DFT results

crystal & theory & result \\
\hline
CuBS$_{2}$(110) grown on CuInSe$_{2}$(110) & r²SCAN+rVV10 with HSE06 band edges & valence band discontinuity ΔE$_{v}$ (positive if higher in CuBS$_{2}$) -0.876 eV; conduction band discontinuity ΔE$_{c}$ (positive if higher in CuBS$_{2}$) 1.12 eV \\
PbClF(001) grown on InSb(100) & r²SCAN+rVV10 with HSE06 band edges & valence band discontinuity ΔE$_{v}$ (positive if higher in PbClF) -3.80 eV; conduction band discontinuity ΔE$_{c}$ (positive if higher in PbClF) 0.273 eV \\
BaSb$_{2}$O$_{6}$(10-11) grown on Ta$_{3}$N$_{5}$(001) & r²SCAN+rVV10 with HSE06 band edges & valence band discontinuity ΔE$_{v}$ (positive if higher in BaSb$_{2}$O$_{6}$) -2.57 eV; conduction band discontinuity ΔE$_{c}$ (positive if higher in BaSb$_{2}$O$_{6}$) 0.0630 eV \\
Cmc21 Si2N2O(100) on C2/c SrGa4O7(100) & r²SCAN+rVV10 with HSE06 band edges & valence band discontinuity ΔE$_{v}$ (positive if higher in Si$_{2}$N$_{2}$O) 0.0437 eV; conduction band discontinuity ΔE$_{c}$ (positive if higher in Si$_{2}$N$_{2}$O) 2.32 eV \\
C2/c Li3TaO4(001) on I-42m Cu2CdSiTe4(001) & r²SCAN+rVV10 with HSE06 band edges & valence band discontinuity ΔE$_{v}$ (positive if higher in Li$_{3}$TaO$_{4}$) -3.14 eV; conduction band discontinuity ΔE$_{c}$ (positive if higher in Li$_{3}$TaO$_{4}$) 1.88 eV \\
TlBiTe$_{2}$(01-12) grown on MgB$_{4}$(001), lattice match 3 & r²SCAN+rVV10 with HSE06 band edges & valence band discontinuity ΔE$_{v}$ (positive if higher in TlBiTe$_{2}$) -0.754 eV; conduction band discontinuity ΔE$_{c}$ (positive if higher in TlBiTe$_{2}$) -1.23 eV \\
Im-3 IrP3(110) on Fd-3m Si(110), fit 2 & r²SCAN+rVV10 with HSE06 band edges & valence band discontinuity ΔE$_{v}$ (positive if higher in IrP$_{3}$) 0.908 eV; conduction band discontinuity ΔE$_{c}$ (positive if higher in IrP$_{3}$) 0.488 eV \\
SiC(110) [F-43m] grown on Mg$_{3}$NF$_{3}$(100) & r²SCAN+rVV10 with HSE06 band edges & valence band discontinuity ΔE$_{v}$ (positive if higher in SiC) 1.89 eV; conduction band discontinuity ΔE$_{c}$ (positive if higher in SiC) -1.37 eV \\